DFT results

Ru₂CoRh₃ [P3m1, No. 156] by PET-OMat-S (machine-learned potential) (remark: doubtful: the cell and its end members may not have kept one structure) -> mixing energy relative to RuCo₂ and RuRh₂ in the P3̄m1 structure 17.47 meV per atom